crystal  symmetry  case  theory  remark  result
gaseous methanesulfonic acid (MeSO3H)  -  O atom (bonded to S; one of 2 alike), isolated molecule  CCSD(T) with a fixed core hole on r2SCAN+rVV10 geometries  -  oxygen 1s core-electron binding energy shift (ΔCEBE) from O bonded to 2 H in gaseous H2O -1.39 eV
hexagonal lanthanum sesquioxide  P-3m1  vacancy–Ge defect pair (VO–GeLa), charge -1, on the O site with 4 La at 2.37 to 2.45 Å, atom: O with 1 Ge at 2.08 Å and 5 La at 2.60 to 2.92 Å, 2.1 Å from the defect  r2SCAN ΔSCF  such values missed their lab check  O 1s core-level shift relative to the same site in the perfect crystal 0.46 eV; O 1s binding energy minus its site-averaged value in the defect-free lattice 0.20 eV; initial-state component of the oxygen 1s XPS chemical shift, referenced to the same crystallographic site in the defect-free host 0.54 eV; final-state contribution to the O 1s core-level shift relative to the same site in the perfect crystal -0.08 eV